Calculated properties

amorphous SiO2 with 4.1 OH per nm², reaction [C4H10O3P]* + Mo(cht)(CO)3 → [C4H10O3P]Mo(cht)(CO)2* + CO (Mo(cht)(CO)3 = tricarbonyl(cycloheptatriene)molybdenum) at a full inhibitor layer of butylphosphonic acid (bound by BuPO3H2 + OH* → PC4H10O3* + H2O; 3.4 per nm²), less one molecule per cell,, 1.45 nm² cell, gas at 10 Pa by transition-state theory on rev-vdW-DF2//r²SCAN+rVV10 (remark: not checked against measurements; an unconfirmed saddle; one patch of a glass that a learned potential made; the slab has a lower form; with estimated vibrations) => kB T² d ln k/dT for the reaction from the adsorbed state at 250 °C 1.24 eV, decadic logarithm of the rate coefficient in s⁻¹ for reaction out of the adsorbed state at 250 °C 1.3, lg(k_rev/s⁻¹), T = 250 °C 9.4, log10 of the reactive sticking coefficient at 250 °C -12.2